Relaxed structures from a DFT study of interstitial H near the interface of orthorhombic HfO2(100) on amorphous Al2O3

They can include metastable forms and reference structures, such as a clean host or a free molecule. Learned potentials proposed many of the starting structures, and made any amorphous part.

A periodic cell (Al54HHf50O181, net moment 1 μB), relaxed in r2SCAN:
286
Lattice="11.2608 0 0 0.0512 11.2991 0 0 0 24.4026" pbc="T T T"
O 6.178 1.578 0.1
O 7.088 3.949 0.062
O 3.618 8.149 0.109
O 7.476 8.676 0.118
O 4.499 10.725 0.089
O 1.395 3.4 0.169
O 4.666 4.46 0.231
O 8.59 6.098 0.161
O 10.054 10.047 0.372
O 8.922 2.169 0.477
O 11.088 6.452 0.532
O 1.816 10.953 0.537
Hf 6.404 11.051 0.943
Hf 1.903 1.656 1.133
Hf 8.829 4.243 1.145
Hf 4.132 6.366 1.052
Hf 11.06 8.325 1.215
Hf 1.073 5.061 1.42
Hf 9.839 0.62 1.548
Hf 5.522 3.026 1.461
Hf 7.52 7.193 1.5
Hf 3.25 9.693 1.457
O 3.767 1.794 1.819
O 8.152 10.889 1.964
O 10.602 4.009 2.066
O 1.543 8.542 2.065
O 5.906 6.137 2.217
O 9.429 7.898 2.406
O 0.433 1.141 2.491
O 2.809 5.619 2.522
O 5.095 10.168 2.453
O 7.303 3.398 2.555
O 6.053 1.196 2.681
O 3.863 7.956 2.711
O 1.633 3.378 2.769
O 8.344 5.644 2.781
O 10.555 10.225 2.834
O 0.401 6.342 3.129
O 7.094 8.501 3.116
O 2.658 10.871 3.136
O 9.373 1.749 3.218
O 4.882 3.912 3.234
Hf 4.337 0.638 3.705
Hf 8.788 9.621 3.688
Hf 11.112 2.883 3.768
Hf 6.58 5.107 3.848
Hf 2.119 7.398 3.772
Hf 7.53 1.833 4.066
Hf 3.064 4.07 4.107
Hf 9.853 6.341 4.071
Hf 5.316 8.618 4.075
Hf 0.812 10.854 4.094
O 3.158 2.002 4.618
O 0.942 8.808 4.642
O 7.694 11.058 4.613
O 9.954 4.304 4.657
O 5.425 6.568 4.688
O 0.143 1.29 5.118
O 2.401 5.816 5.122
O 9.18 8.081 5.074
O 4.672 10.36 5.087
O 6.904 3.532 5.175
O 5.77 1.298 5.332
O 3.538 8.092 5.345
O 1.295 3.542 5.383
O 8.057 5.81 5.365
O 10.324 10.333 5.406
O 8.786 2.02 5.83
O 4.306 4.28 5.849
O 11.061 6.545 5.824
O 6.583 8.816 5.807
O 2.065 11.05 5.835
Hf 1.934 1.789 6.386
Hf 8.705 4.071 6.396
Hf 4.204 6.345 6.381
Hf 10.959 8.601 6.382
Hf 6.483 10.863 6.357
Hf 9.935 0.614 6.714
Hf 5.464 2.86 6.724
Hf 0.96 5.127 6.72
Hf 7.735 7.396 6.702
Hf 3.245 9.661 6.713
O 6.044 6.239 7.25
O 3.761 1.687 7.271
O 10.526 3.96 7.291
O 1.521 8.535 7.281
O 8.277 10.761 7.289
O 0.463 1.112 7.723
O 7.234 3.404 7.747
O 2.737 5.642 7.704
O 9.501 7.92 7.746
O 5.039 10.165 7.731
O 3.895 7.913 7.948
O 6.131 1.135 7.98
O 1.606 3.374 8.022
O 8.412 5.644 7.977
O 10.6 10.159 8.008
O 9.365 1.755 8.477
O 4.888 3.944 8.485
O 0.385 6.248 8.459
O 7.166 8.477 8.464
O 2.688 10.733 8.491
Hf 4.385 0.561 8.998
Hf 11.063 2.861 9.023
Hf 6.585 5.138 8.992
Hf 2.132 7.356 8.98
Hf 8.808 9.691 9.063
Hf 9.839 6.379 9.33
Hf 0.825 10.756 9.281
Hf 7.549 1.858 9.387
Hf 3.085 3.989 9.359
Hf 5.361 8.516 9.356
O 5.316 6.481 9.818
O 3.162 1.925 9.885
O 0.889 8.719 9.88
O 7.688 11.133 9.948
O 10.023 4.36 9.984
O 2.398 5.715 10.223
O 0.151 1.195 10.28
O 6.967 3.601 10.335
O 9.241 8.101 10.404
O 4.747 10.25 10.365
O 8.001 5.901 10.538
O 5.69 1.361 10.644
O 3.484 8.052 10.611
O 10.295 10.372 10.63
O 1.296 3.44 10.685
O 6.717 8.849 11.044
O 8.831 2.083 11.124
O 4.296 4.23 11.217
O 11.026 6.594 11.213
O 1.987 10.816 11.17
Hf 1.902 1.502 11.472
Hf 8.568 4.187 11.634
Hf 4.038 6.283 11.595
Hf 11.028 8.673 11.602
Hf 6.414 10.838 11.671
Hf 0.781 5.006 11.864
Hf 9.972 0.708 12.019
Hf 7.82 7.408 11.952
Hf 3.463 9.609 12.084
Hf 5.297 2.729 12.196
O 5.855 6.768 12.339
O 10.38 4.087 12.631
O 8.418 10.738 12.624
O 3.373 1.98 12.72
O 2.309 5.921 12.702
O 1.382 8.537 12.846
O 0.415 1.621 12.871
O 7.078 3.404 12.938
O 8.31 5.711 13.097
O 9.575 8.148 13.14
O 6.089 0.953 13.166
O 5.305 9.701 13.301
O 10.911 10.359 13.266
O 3.752 7.69 13.385
O 1.34 3.871 13.845
O 9.408 1.936 13.856
Al 10.932 2.943 13.912
Al 5.486 7.64 13.918
Al 9.287 9.857 13.948
O 2.874 10.417 13.899
Al 2.068 7.14 14.033
O 7.271 7.965 14.001
Al 2.843 2.879 14.137
O 4.398 3.714 14.118
Al 1.215 9.868 14.216
Al 7.899 2.699 14.312
O 0.294 6.353 14.467
H 7.388 8.754 14.56
Al 6.453 0.218 14.718
Al 7.632 5.717 14.74
Al 10.106 7.324 14.727
O 5.856 5.958 14.789
Al 4.231 9.888 14.989
O 7.905 10.374 15.127
Al 4.426 5.054 15.209
O 2.739 5.752 15.332
O 1.651 8.383 15.316
O 7.072 1.682 15.426
O 8.062 4.095 15.401
Al 0.961 4.929 15.384
O 10.153 8.999 15.428
O 2.278 2.164 15.543
O 5.187 8.391 15.525
O 10.771 3.819 15.565
O 0.814 10.945 15.647
O 8.89 6.551 15.742
O 5.163 11.214 15.778
Al 1.666 0.931 16.51
O 3.26 9.937 16.522
Al 9.344 3.926 16.647
Al 11.076 9.914 16.643
Al 8.236 10.189 16.888
O 4.403 4.787 16.96
Al 6.054 8.051 17.028
Al 2.288 8.602 16.958
Al 7.325 1.909 17.12
O 1.163 5.194 17.215
O 9.063 2.269 17.286
O 7.81 8.544 17.282
O 6.622 6.371 17.416
O 9.81 10.803 17.433
Al 2.914 5.61 17.48
Al 4.383 10.977 17.461
Al 8.54 6.825 17.641
O 7.295 0.212 17.679
O 2.836 0.695 17.829
O 0.469 1.348 17.767
O 6.436 3.142 17.828
O 3.146 7.329 17.767
Al 5.916 4.769 17.885
O 0.818 9.143 17.859
O 5.337 9.37 17.928
O 9.002 5.035 17.982
O 10.306 7.149 18.229
Al 10.063 1.138 18.26
Al 0.212 5.831 18.571
O 5.085 0.306 18.976
Al 1.671 1.095 19.155
O 3.123 5.322 19.303
Al 0.074 8.3 19.305
Al 6.906 0.091 19.406
O 1.233 6.959 19.475
O 5.852 4.883 19.649
Al 5.01 9.183 19.614
O 1.695 2.844 19.734
O 7.97 6.774 19.699
O 10.183 2.132 19.778
O 10.831 4.744 19.796
Al 3.073 7.203 19.755
O 3.235 9.162 19.844
O 8.806 0.19 19.914
O 5.002 7.44 19.853
Al 9.024 5.118 19.954
O 0.557 11.151 19.974
O 9.804 8.871 20.128
Al 3.071 3.865 20.242
O 6.817 1.599 20.341
O 4.458 2.814 20.327
O 8.095 3.692 20.314
Al 6.301 6.403 20.317
O 6.44 9.98 20.335
Al 4.461 1.066 20.421
Al 0.112 3.209 20.41
O 2.781 0.545 20.49
Al 6.267 3.345 20.485
Al 8.592 1.978 20.617
Al 10.242 10.552 20.646
Al 2.068 10.208 20.735
O 0.838 8.905 20.969
Al 8.879 7.672 21.129
O 9.28 5.974 21.571
O 3.042 7.147 21.791
O 5.009 0.3 21.948
O 2.544 4.282 21.934
O 7.723 8.684 22.034
O 0.24 2.76 22.116
O 6.399 6.218 22.058
Al 6.33 10.266 22.086
O 6.219 3.48 22.288
O 8.727 2.042 22.384
O 0.475 6.319 22.436
Al 0.291 8.076 22.404
O 2.775 10.078 22.415
O 10.267 10.553 22.395
O 5.283 8.868 22.518
Al 2.139 5.882 22.637
Al 3.586 8.53 22.788
Al 1.812 2.979 22.911
O 9.842 7.969 22.898
Al 3.657 0.15 23.095
Al 6.561 7.748 23.09
Al 10.024 5.986 23.29
O 2.743 1.601 23.402
Al 7.295 2.461 23.406
Al 10.163 2.467 23.401
Al 6.025 4.949 23.391
Al 8.823 9.558 23.395
O 7.425 10.851 23.378
O 10.002 4.212 23.775
O 0.833 8.907 23.823
Al 0.277 10.653 23.799
O 11.12 1.111 24.226
O 5.886 6.657 24.309
O 2.42 5.826 24.365

A periodic cell (Al54HHf50O181, charge -1), relaxed in r2SCAN:
286
Lattice="11.2608 0 0 0.0512 11.2991 0 0 0 24.4026" pbc="T T T"
O 7.085 3.943 0.008
O 6.157 1.598 0.076
O 1.364 3.41 0.135
O 8.573 6.106 0.144
O 3.602 8.159 0.117
O 4.486 10.751 0.099
O 4.667 4.479 0.231
O 7.476 8.701 0.152
O 10.053 10.047 0.383
O 8.988 2.187 0.539
O 11.076 6.457 0.527
O 1.815 10.957 0.541
Hf 6.405 11.067 0.933
Hf 1.895 1.674 1.111
Hf 8.821 4.237 1.129
Hf 4.122 6.379 1.06
Hf 11.062 8.323 1.23
Hf 1.065 5.068 1.409
Hf 5.516 3.035 1.455
Hf 7.514 7.189 1.51
Hf 3.253 9.704 1.463
Hf 9.85 0.622 1.554
O 3.759 1.807 1.806
O 8.149 10.904 1.973
O 10.596 4.033 2.068
O 1.55 8.551 2.069
O 5.902 6.125 2.224
O 9.425 7.899 2.41
O 0.442 1.143 2.487
O 7.3 3.4 2.536
O 2.804 5.622 2.518
O 5.101 10.173 2.459
O 6.047 1.207 2.674
O 3.869 7.958 2.714
O 1.632 3.383 2.751
O 8.344 5.642 2.773
O 10.562 10.217 2.842
O 0.402 6.362 3.116
O 7.094 8.497 3.124
O 2.667 10.868 3.147
O 9.384 1.746 3.236
O 4.881 3.909 3.232
Hf 4.342 0.637 3.709
Hf 8.787 9.623 3.69
Hf 11.116 2.885 3.762
Hf 2.125 7.402 3.775
Hf 6.581 5.106 3.851
Hf 7.535 1.828 4.065
Hf 3.066 4.068 4.103
Hf 9.853 6.342 4.064
Hf 5.318 8.623 4.084
Hf 0.819 10.855 4.098
O 3.161 1.999 4.612
O 0.948 8.811 4.643
O 7.689 11.056 4.619
O 9.966 4.306 4.653
O 5.428 6.573 4.685
O 0.151 1.292 5.115
O 2.407 5.814 5.111
O 9.182 8.081 5.072
O 4.674 10.366 5.106
O 6.913 3.526 5.168
O 5.777 1.295 5.341
O 8.063 5.808 5.345
O 3.544 8.094 5.348
O 1.307 3.537 5.377
O 10.325 10.334 5.405
O 8.79 2.014 5.83
O 4.315 4.275 5.839
O 11.069 6.545 5.813
O 6.582 8.821 5.81
O 2.07 11.046 5.841
Hf 1.943 1.786 6.39
Hf 8.715 4.069 6.391
Hf 4.214 6.342 6.387
Hf 10.966 8.602 6.381
Hf 6.485 10.864 6.374
Hf 9.947 0.616 6.715
Hf 5.472 2.86 6.735
Hf 0.964 5.123 6.713
Hf 7.742 7.39 6.697
Hf 3.251 9.659 6.729
O 6.062 6.213 7.226
O 3.767 1.685 7.274
O 10.539 3.944 7.279
O 1.528 8.535 7.275
O 8.285 10.767 7.292
O 0.475 1.109 7.717
O 7.25 3.394 7.745
O 2.739 5.638 7.683
O 9.512 7.917 7.739
O 5.05 10.163 7.774
O 8.435 5.636 7.938
O 3.898 7.911 7.95
O 6.126 1.136 8.008
O 1.615 3.373 8.034
O 10.62 10.156 8.002
O 0.399 6.241 8.444
O 7.17 8.471 8.437
O 9.382 1.739 8.48
O 4.893 3.949 8.476
O 2.698 10.739 8.497
Hf 4.375 0.578 9.033
Hf 11.08 2.849 9.033
Hf 6.617 5.128 8.981
Hf 2.129 7.354 8.981
Hf 8.833 9.673 9.048
Hf 9.859 6.347 9.333
Hf 0.833 10.764 9.301
Hf 7.58 1.827 9.407
Hf 3.094 3.999 9.364
Hf 5.374 8.556 9.367
O 5.367 6.506 9.772
O 3.164 1.949 9.896
O 0.93 8.743 9.902
O 7.688 11.102 9.949
O 9.987 4.305 9.951
O 2.471 5.738 10.204
O 0.189 1.204 10.272
O 6.98 3.565 10.34
O 9.269 8.084 10.378
O 8.022 5.859 10.474
O 4.719 10.315 10.466
O 3.526 8.045 10.598
O 10.281 10.369 10.608
O 5.712 1.334 10.696
O 1.292 3.497 10.748
O 6.721 8.86 10.97
O 8.827 1.988 11.156
O 4.378 4.219 11.182
O 11.059 6.544 11.169
O 2.073 10.895 11.162
Hf 1.861 1.583 11.501
Hf 8.606 4.127 11.597
Hf 4.118 6.259 11.559
Hf 11.007 8.67 11.643
Hf 6.485 10.821 11.691
Hf 7.858 7.409 11.9
Hf 0.794 5.05 12.037
Hf 3.355 9.52 12.059
Hf 9.942 0.573 12.158
Hf 5.341 2.745 12.211
O 5.907 6.773 12.298
O 3.421 1.966 12.695
O 10.383 4.002 12.661
O 2.508 5.797 12.713
O 1.511 8.484 12.712
O 8.389 10.597 12.659
O 0.404 1.524 12.915
O 7.113 3.41 12.979
O 8.32 5.682 12.984
O 9.637 7.998 13.112
O 5.156 9.824 13.12
O 11.003 10.237 13.128
O 6.137 0.937 13.199
O 3.808 7.718 13.346
O 7.313 8.291 13.715
Al 5.587 7.787 13.818
O 9.376 1.859 13.883
Al 10.958 2.839 13.939
O 1.364 3.805 13.888
O 2.82 10.398 13.857
O 0.403 6.268 14.041
Al 2.144 7.072 13.985
Al 8.684 9.421 14.05
O 4.424 3.748 14.115
Al 2.885 2.865 14.153
Al 1.168 9.828 14.163
Al 7.96 2.76 14.375
Al 7.551 5.712 14.547
O 5.847 6.084 14.728
Al 6.428 0.388 14.836
Al 10.169 7.119 14.759
Al 4.203 9.963 14.929
Al 4.429 5.143 15.157
O 1.527 8.321 15.238
O 7.797 10.53 15.238
H 8.438 6.875 15.262
O 8.106 4.25 15.364
Al 0.663 5.001 15.444
O 2.783 5.862 15.35
O 5.259 8.535 15.414
O 9.956 8.871 15.425
O 2.447 1.913 15.451
O 6.991 1.884 15.514
O 10.819 3.544 15.578
O 0.735 10.87 15.619
O 5.081 11.295 15.774
O 10.341 5.877 16.058
O 3.208 9.907 16.447
Al 1.673 0.826 16.458
Al 9.441 4.285 16.575
Al 10.931 9.853 16.565
O 4.475 4.859 16.913
Al 6.085 8.154 16.919
Al 2.19 8.591 16.884
Al 8.188 10.319 16.943
Al 7.339 2.087 17.209
O 1.224 5.13 17.24
O 9.055 2.517 17.251
O 7.839 8.634 17.33
Al 2.937 5.636 17.4
O 6.586 6.515 17.435
O 9.797 10.917 17.401
Al 4.329 10.958 17.439
O 0.522 1.412 17.695
O 3.082 7.364 17.735
O 7.319 0.369 17.763
O 2.786 0.599 17.839
O 0.687 9.074 17.787
Al 5.951 4.879 17.901
O 5.312 9.394 17.872
Al 10.103 1.333 18.025
O 6.373 3.201 18.02
Al 8.384 6.975 18.03
O 8.714 5.145 18.057
Al 0.209 5.839 18.533
O 10.192 7.116 18.469
O 5.033 0.26 18.986
Al 1.656 1.08 19.14
O 3.131 5.343 19.261
Al 0.042 8.309 19.347
Al 6.862 0.096 19.462
O 1.208 6.958 19.47
Al 4.938 9.238 19.56
O 10.112 2.011 19.716
O 1.649 2.828 19.719
O 10.777 4.656 19.671
O 5.863 4.991 19.668
Al 3.031 7.222 19.699
O 7.829 6.974 19.788
O 3.165 9.204 19.783
Al 9.007 5.077 19.939
O 4.908 7.502 19.866
O 0.546 11.144 19.968
O 8.625 0.119 20.17
Al 3.015 3.886 20.196
O 9.788 8.931 20.164
O 4.411 2.846 20.261
Al 0.039 3.133 20.348
O 8.092 3.652 20.328
O 6.371 9.951 20.333
Al 4.453 1.097 20.421
O 6.713 1.62 20.366
Al 6.228 3.383 20.37
Al 6.204 6.505 20.383
O 2.765 0.571 20.506
Al 8.522 1.919 20.64
Al 2.042 10.226 20.735
Al 10.197 10.611 20.659
O 0.84 8.893 20.98
Al 8.863 7.726 21.156
O 9.267 5.992 21.507
O 3.017 7.156 21.802
O 2.488 4.279 21.903
O 5 0.316 21.955
O 0.169 2.733 22.073
O 6.375 6.277 22.101
O 7.709 8.739 22.074
Al 6.327 10.264 22.082
O 6.136 3.548 22.218
O 8.658 2.052 22.414
O 0.451 6.315 22.432
Al 0.282 8.076 22.41
O 2.764 10.081 22.412
O 10.287 10.563 22.414
Al 2.119 5.878 22.628
O 5.269 8.89 22.563
Al 3.569 8.531 22.792
Al 1.751 2.966 22.867
O 9.823 7.967 22.883
Al 3.643 0.157 23.089
Al 6.554 7.793 23.141
Al 7.157 2.499 23.295
Al 10.003 5.987 23.267
O 2.71 1.606 23.383
Al 10.116 2.46 23.412
Al 6.004 4.983 23.384
Al 8.82 9.588 23.409
O 7.406 10.869 23.397
O 9.982 4.219 23.749
O 0.821 8.899 23.834
Al 0.282 10.653 23.804
O 11.125 1.112 24.217
O 5.883 6.688 24.346
O 2.415 5.83 24.358

A periodic cell (Al54HHf50O181, charge +1), relaxed in HSE06:
286
Lattice="11.2608 0 0 0.0512 11.2991 0 0 0 24.4026" pbc="T T T"
O 6.186 1.582 0.104
O 7.085 3.951 0.072
O 3.615 8.148 0.109
O 7.48 8.671 0.107
O 4.491 10.729 0.087
O 1.391 3.394 0.173
O 4.675 4.469 0.233
O 8.59 6.096 0.164
O 10.043 10.049 0.371
O 8.92 2.178 0.469
O 11.087 6.457 0.529
O 1.806 10.955 0.533
Hf 6.395 11.055 0.935
Hf 4.133 6.363 1.047
Hf 1.9 1.649 1.128
Hf 8.828 4.246 1.141
Hf 11.053 8.326 1.21
Hf 1.068 5.062 1.415
Hf 9.833 0.624 1.544
Hf 5.52 3.026 1.46
Hf 7.519 7.198 1.494
Hf 3.238 9.694 1.453
O 3.762 1.801 1.827
O 8.141 10.902 1.966
O 10.597 4.026 2.075
O 1.532 8.559 2.069
O 5.899 6.166 2.225
O 9.422 7.909 2.409
O 0.424 1.153 2.489
O 2.798 5.633 2.518
O 5.079 10.183 2.457
O 7.292 3.41 2.562
O 6.045 1.206 2.687
O 3.849 7.971 2.717
O 1.625 3.39 2.772
O 8.335 5.654 2.78
O 10.541 10.243 2.837
O 0.393 6.36 3.123
O 7.084 8.515 3.111
O 2.651 10.887 3.132
O 9.367 1.763 3.212
O 4.877 3.932 3.226
Hf 4.329 0.641 3.699
Hf 8.772 9.628 3.677
Hf 11.103 2.889 3.761
Hf 6.57 5.114 3.839
Hf 2.108 7.403 3.765
Hf 7.525 1.839 4.065
Hf 3.059 4.075 4.1
Hf 9.844 6.349 4.064
Hf 5.307 8.622 4.073
Hf 0.805 10.858 4.09
O 3.164 2.014 4.629
O 0.943 8.821 4.65
O 7.695 11.068 4.628
O 9.958 4.319 4.666
O 5.428 6.583 4.698
O 0.148 1.297 5.119
O 2.402 5.822 5.117
O 9.177 8.091 5.075
O 4.673 10.368 5.105
O 6.905 3.542 5.179
O 5.774 1.304 5.342
O 1.295 3.548 5.382
O 8.054 5.821 5.363
O 3.537 8.1 5.356
O 10.329 10.343 5.41
O 8.791 2.035 5.826
O 4.307 4.293 5.845
O 11.061 6.561 5.818
O 6.577 8.832 5.812
O 2.07 11.058 5.839
Hf 1.933 1.792 6.375
Hf 8.697 4.079 6.383
Hf 4.201 6.349 6.376
Hf 10.954 8.607 6.368
Hf 6.478 10.867 6.356
Hf 9.932 0.622 6.704
Hf 5.461 2.869 6.719
Hf 0.951 5.134 6.703
Hf 7.72 7.402 6.697
Hf 3.243 9.666 6.719
O 3.757 1.708 7.287
O 10.518 3.983 7.298
O 6.039 6.249 7.255
O 1.516 8.559 7.293
O 8.275 10.777 7.297
O 0.455 1.125 7.725
O 2.72 5.659 7.694
O 9.486 7.939 7.748
O 7.229 3.417 7.755
O 5.037 10.177 7.779
O 6.12 1.151 7.995
O 1.596 3.387 8.014
O 8.402 5.659 7.974
O 3.885 7.93 7.971
O 10.604 10.169 8.006
O 9.362 1.77 8.474
O 4.886 3.973 8.48
O 0.377 6.272 8.453
O 7.149 8.49 8.473
O 2.691 10.754 8.502
Hf 4.372 0.582 9.005
Hf 11.051 2.873 9.002
Hf 6.58 5.153 8.986
Hf 2.113 7.363 8.965
Hf 8.814 9.685 9.035
Hf 3.077 4.003 9.329
Hf 9.827 6.381 9.323
Hf 0.823 10.769 9.274
Hf 7.547 1.873 9.378
Hf 5.347 8.559 9.38
O 5.326 6.518 9.821
O 3.171 1.958 9.892
O 0.918 8.75 9.908
O 10.021 4.369 9.989
O 7.703 11.135 9.951
O 2.419 5.728 10.211
O 0.159 1.206 10.279
O 6.963 3.608 10.345
O 9.238 8.109 10.408
O 8.005 5.901 10.536
O 4.721 10.325 10.487
O 3.49 8.062 10.638
O 10.314 10.379 10.623
O 5.711 1.355 10.667
O 1.288 3.47 10.672
O 8.831 2.084 11.124
O 6.695 8.858 11.05
O 4.299 4.227 11.214
O 11.03 6.605 11.201
O 2.057 10.88 11.187
Hf 1.881 1.569 11.459
Hf 8.574 4.189 11.629
Hf 4.047 6.266 11.574
Hf 11.012 8.676 11.597
Hf 6.5 10.851 11.663
Hf 0.775 5.023 11.868
Hf 7.807 7.407 11.95
Hf 9.986 0.714 12.013
Hf 3.394 9.552 12.099
Hf 5.322 2.75 12.19
O 5.854 6.711 12.352
O 10.384 4.093 12.637
O 8.437 10.713 12.604
O 3.403 1.919 12.702
O 2.315 5.937 12.687
O 1.423 8.55 12.808
O 0.414 1.624 12.867
O 7.092 3.423 12.95
O 8.309 5.726 13.098
O 9.565 8.137 13.139
O 6.168 0.967 13.153
O 5.184 9.894 13.18
O 10.91 10.337 13.252
O 3.773 7.703 13.378
O 9.421 1.919 13.839
O 1.36 3.857 13.827
Al 10.939 2.945 13.912
Al 5.485 7.518 13.948
O 7.199 8.065 13.909
Al 9.286 9.84 13.949
O 2.843 10.405 13.886
Al 2.079 7.124 14.036
Al 2.849 2.829 14.123
O 4.393 3.682 14.111
Al 1.195 9.855 14.226
Al 7.914 2.672 14.3
O 0.294 6.344 14.451
H 7.314 8.83 14.495
Al 6.452 0.244 14.731
Al 7.653 5.65 14.741
Al 10.098 7.311 14.72
O 5.868 5.912 14.81
Al 4.224 9.904 14.959
O 7.897 10.38 15.11
Al 4.415 5.009 15.221
O 2.748 5.744 15.297
O 1.649 8.371 15.298
O 7.08 1.691 15.435
O 8.111 4.06 15.391
Al 0.978 4.923 15.374
O 10.157 8.989 15.411
O 2.264 2.123 15.52
O 5.21 8.413 15.476
O 10.795 3.807 15.562
O 0.801 10.929 15.647
O 8.857 6.563 15.715
O 5.149 11.221 15.759
Al 1.647 0.914 16.514
O 3.263 9.924 16.495
Al 11.063 9.902 16.644
Al 9.372 3.897 16.658
Al 2.286 8.596 16.947
Al 8.224 10.191 16.878
O 4.386 4.781 16.968
Al 6.053 8.059 17.009
Al 7.337 1.919 17.129
O 1.17 5.202 17.201
O 9.074 2.254 17.305
O 7.802 8.546 17.264
O 6.608 6.379 17.413
O 9.797 10.788 17.421
Al 2.91 5.609 17.516
Al 4.372 10.97 17.452
Al 8.53 6.823 17.64
O 7.287 0.215 17.668
O 2.822 0.675 17.822
O 0.456 1.324 17.774
O 6.444 3.167 17.791
O 3.15 7.327 17.755
O 0.816 9.131 17.845
Al 5.907 4.779 17.892
O 5.327 9.367 17.913
O 9.022 5.039 17.959
O 10.301 7.154 18.217
Al 10.051 1.106 18.296
Al 0.202 5.834 18.555
O 5.079 0.308 18.962
Al 1.662 1.086 19.156
O 3.123 5.322 19.318
Al 0.075 8.297 19.3
Al 6.897 0.096 19.395
O 1.234 6.957 19.454
Al 5.01 9.177 19.605
O 1.7 2.838 19.733
O 5.851 4.878 19.653
O 7.972 6.763 19.691
O 10.192 2.137 19.79
O 10.833 4.744 19.782
Al 3.07 7.207 19.765
O 3.237 9.155 19.84
O 8.828 0.2 19.878
O 5.005 7.438 19.85
Al 9.03 5.12 19.951
O 0.554 11.138 19.972
O 9.807 8.864 20.127
O 6.828 1.603 20.326
O 4.462 2.809 20.336
O 8.097 3.696 20.306
Al 3.073 3.859 20.252
Al 6.302 6.4 20.318
O 6.434 9.988 20.325
Al 4.452 1.06 20.413
Al 0.12 3.215 20.411
O 2.776 0.535 20.481
Al 6.271 3.345 20.5
Al 8.599 1.987 20.614
Al 10.244 10.541 20.644
Al 2.068 10.198 20.731
O 0.837 8.898 20.962
Al 8.879 7.668 21.128
O 9.286 5.975 21.564
O 3.037 7.148 21.79
O 5 0.296 21.94
O 2.536 4.282 21.935
O 7.719 8.685 22.022
O 0.241 2.769 22.118
O 6.402 6.218 22.059
Al 6.32 10.262 22.08
O 6.233 3.483 22.297
O 8.729 2.045 22.381
O 0.473 6.328 22.438
Al 0.281 8.082 22.402
O 2.773 10.072 22.41
O 10.257 10.544 22.391
O 5.282 8.864 22.515
Al 2.133 5.884 22.637
Al 3.586 8.528 22.787
Al 1.809 2.98 22.915
O 9.833 7.967 22.894
Al 3.649 0.147 23.088
Al 6.563 7.748 23.085
Al 10.023 5.99 23.288
O 2.736 1.599 23.404
Al 7.308 2.466 23.416
Al 10.163 2.474 23.397
Al 6.034 4.953 23.395
Al 8.814 9.554 23.388
O 7.41 10.843 23.376
O 10 4.218 23.777
O 0.818 8.913 23.822
Al 0.261 10.654 23.796
O 11.109 1.11 24.224
O 5.892 6.659 24.309
O 2.421 5.819 24.362
